With r²SCAN+rVV10, we obtain for a surface O atom (bonded to 2 Ta, and to Ti of the adsorbate; 3.2 Å below the adsorbate-free surface's top heavy atom) beside the adsorbed product of the step O-H* + O-Ti(NMe2)3* → (O)2Ti(NMe2)2* + HNMe2 (earlier: Ti(NMe2)4 binds at O-H and loses NMe2 as HNMe2) on amorphous Ta2O5 bearing 4.7 OH groups per square nanometer (adsorbed at a surface density of 0.79 × 10¹⁴ per cm²) (remark: one small patch, and a learned potential made the glass; the surface is metastable, as it has a lower form; the product may have lower forms) a smallest bonded O–Ta distance of 1.88 Å, a longest O–Ta bond length of 2.12 Å and an oxygen–titanium bond distance to the adsorbate of 2.30 Å.